DFT results

Compound	Space group	Case	Method	Result
ordered Mg0.5Zn0.5Se	No. 156	-	HSE06@PBE	calculated minimum direct band gap 2.774 eV
InAg2Sb	No. 123	-	PET-OMat-S (machine-learned potential)	lowest zone-centre optic mode frequency (negative when imaginary) 31.72 cm-1
Zn3GeO4	R3m	+1% biaxial strain in the (0001) plane	rev-vdW-DF2	average volume per atom 13 Å3/atom
ordered Hf0.8Zr0.2N	No. 87	-	PET-OMAD-S (machine-learned potential)	bulk modulus K 263 GPa